Computed values

[CHGNet 0.3.0 (machine-learned potential)] ordered Mg0.5Zn0.5VO3 (Amm2): maximum zone-centre phonon frequency ω_max of the modelled cell = 877.0 cm⁻¹, energy of mixing ΔE_mix (reference states: MgVO3 and ZnVO3, both in space group Cmcm) = -1.416 meV per atom
[PET-OMat-S (machine-learned potential)] CaP2N4 (Cc), neutral antisite P on the N sublattice (P_{N}) (site 3 of 4), 28-atom simulation cell, with respect to the elemental phases: formation energy E_f = 3.95 eV